[r2SCAN] Hg₂GeTe₄ (I-4, #82): average electron effective mass = 0.06 m_0
[rev-vdW-DF2] C6H14N8NiO2 (P21/c), at 4 GPa: average electron effective mass = 1.52 m_0
[r2SCAN] Ga₇P₄As₃ (R3m, #160): average electron effective mass = 0.20 m_0
[HSE06] AlB₄N₅ (I-4, #82), uniaxial strain ε = -1.5% along [001] (remark: doubtful): average electron effective mass = 0.44 m_0
[r2SCAN] Sr₂CoAl₂O₆ (C2/m, #12): average electron effective mass = 0.39 m_0
[GLLB-SC] beta-CuCNS (R3m, #160), uniaxial strain ε = +0.8% along [11-20] (remark: doubtful): average electron effective mass = 0.53 m_0
[rev-vdW-DF2] AgNCO (Cmcm), at 8 GPa: average electron effective mass = 0.54 m_0
[PBEsol] MgLa2SiSe6 (R-3): average electron effective mass = 0.63 m_0